DFT results

| Formula | Space group | Theory | Result |
|---|---|---|---|
| Ag3 F6 Rh1 | Fmmm, no. 69 | r2SCAN shifted to the HSE06 gap | calculated onset above band gap 0.71 eV; onset of direct absorption at 10 per μm 4.06 eV; direct absorption at 589 nm 0.00 per μm; efficiency of an ideal solar cell 0.5 μm thick by direct absorption 3.1 % |
| GdAgSe2 | I41md | r2SCAN+rVV10 | electron density of states mass 0.61 m_e; effective density of conduction states at 300 K 1.2e+19 per cm³; distance to the next conduction band of its spin 0.02 eV; hole mass 0.45 m_e; hole density of states mass 1.6 m_e; effective density of valence states at 300 K 5.2e+19 per cm³ |
| Ag1 Cl4 Cs1 Cu2 | I222, no. 23 | r2SCAN+rVV10 | quadrupole coupling size (Cl) 15.7 MHz; highest NQR line (Cl) 8.97 MHz |
| CaRhSn | Pnma | r2SCAN | elastic constant (C44) 42.4 GPa; elastic constant (C55) 28.0 GPa; elastic constant (C66) 21.3 GPa |
| perovskite Mn2CrSbO6 | - | r2SCAN+U | quadrupole coupling size (Cr) 6.62 MHz; highest NQR line (Cr) 3.41 MHz; field gradient Vzz (Sb) 2.95 ×10²¹ V/m²; field gradient's asymmetry (Sb) 0.24; quadrupole coupling size (Sb) 38.8 MHz; highest NQR line (Sb) 11.5 MHz |
| La2Co2Cu | Immm | r2SCAN | field gradient Vzz (La) 9.43 ×10²¹ V/m²; field gradient's asymmetry (La) 0.53; quadrupole coupling size (La) 47.0 MHz; highest NQR line (La) 9.77 MHz; field gradient Vzz (Co) -4.39 ×10²¹ V/m²; field gradient's asymmetry (Co) 0.00 |
| Nb1 Ni1 P1 Ta1 | P2_1/m, no. 11 | r2SCAN | plasma frequency 3.49 eV; rms Fermi velocity 3.75 ×10⁵ m/s; resistivity times mean free path 15.8 ×10⁻¹⁶ Ω m²; lowest plasma frequency 2.84 eV; highest plasma frequency 4.02 eV; resistivity times mean free path along best axis 11.9 ×10⁻¹⁶ Ω m² |
| Pd3Pt6Ag | P-3m1 | r2SCAN | nearest neighbours (Ag–Ag) 2.77 Å; nearest neighbours (Pd–Pd) 2.77 Å; nearest neighbours (Pt–Pt) 2.77 Å |
| SrNi2Cu3 | Cmcm | r2SCAN | colour CIELAB (L*) 79; colour CIELAB (a*) 0.00; colour CIELAB (b*) 1; colour CIELAB (C*) 1 |
| MnPd8Cu2 | C2/m | r2SCAN | net magnetic moment 0.00 μB per atom |
| Mo2Co3Ga | P63/mmc | r2SCAN | mean Bader charge (Mo) 0.43 e; mean Bader charge (Co) -0.25 e; mean Bader charge (Ga) -0.13 e |
| Ca1 In2 La2 Ni4 | C2/m, no. 12 | r2SCAN | nearest neighbours (Ni–Ni) 2.52 Å; nearest neighbours (Ni–In) 2.54 Å; nearest neighbours (Ca–Ni) 2.85 Å; nearest neighbours (La–Ni) 2.88 Å |
| Cs2 In1 Li1 Sb2 | Ibam, no. 72 | r2SCAN + spin-orbit coupling | valence spin splitting 0.00 meV; valence spin splitting coefficient α 0.00 eV Å; conduction spin splitting 0.00 meV; conduction spin splitting coefficient α 0.00 eV Å |
| ZnPdP2O7 | Imma | r2SCAN shifted to the HSE06 gap | calculated onset above band gap 1.88 eV; onset of direct absorption at 10 per μm 5.04 eV; direct absorption at 589 nm 0.00 per μm; efficiency of an ideal solar cell 0.5 μm thick by direct absorption 2.2 % |
| Mg1 Rh1 Sn3 | C2/m, no. 12 | r2SCAN | resistivity times mean free path along worst axis 33.3 ×10⁻¹⁶ Ω m² |
| Al3 Pd2 Y2 | C2/m, no. 12 | r2SCAN | absorption of a small sphere in water (400 to 700 nm) 22 μm²/μm³; absorption of a small sphere in water (700 to 1350 nm) 5.4 μm²/μm³ |
| Gd1 N3 Zn3 | P6_3/mmc, no. 194 | r2SCAN | net magnetic moment 0.00 μB per atom |
| Bi1 Gd1 O6 Ra1 Sr1 | C2/c, no. 15 | r2SCAN | net magnetic moment 0.00 μB per atom |
| Mn1 O6 Ra2 Ta1 | I4/mmm, no. 139 | r2SCAN + spin-orbit coupling | orbital moments (spins along c, Mn) -0.032 μB; orbital moments (spins along [1 −1 0], Mn) -0.005 μB |
| C10H14 | P21/c | r2SCAN+rVV10 shifted to the HSE06 gap | refractive index at long wavelengths 1.75; electronic permittivity 3.06; refractive index at 589 nm 1.80; birefringence at long wavelengths 0.358; birefringence at 589 nm 0.410; Abbe number 22 |
| B3 Ir1 U1 | P6_3/mmc, no. 194 | r2SCAN | mean Bader basin volume (U) 16.3 Å³; mean Bader basin volume (Ir) 16.0 Å³; mean Bader basin volume (B) 8.3 Å³ |
| C16H22Ce2O14P4 | P-1, no. 2 | r2SCAN+rVV10 shifted to the HSE06 gap | refractive index at long wavelengths 1.65; electronic permittivity 2.72; refractive index at 589 nm 1.66; birefringence at long wavelengths 0.153; birefringence at 589 nm 0.164; Abbe number 57 |
| N1 Y3 Zn1 | Pnma, no. 62 | r2SCAN | field gradient Vzz (Zn) 1.59 ×10²¹ V/m²; field gradient's asymmetry (Zn) 1; quadrupole coupling size (Zn) 4.68 MHz; highest NQR line (Zn) 1.24 MHz; field gradient Vzz (N) -0.50 ×10²¹ V/m²; field gradient's asymmetry (N) 0.55 |
| Co1 Ga2 Hf3 Zr3 | P-62m, no. 189 | r2SCAN | volume 19.5 Å³ per atom |